Computed values

r2SCAN gives HfZr$_{3}$Sb$_{2}$ [P$\bar{4}$m2] a Hf–Zr nearest-neighbor distance of 2.89 Å and a Zr–Sb nearest-neighbor distance of 2.94 Å.

r2SCAN predicts that D019 titanium trialuminide has a V/N of 16 Å^3/atom.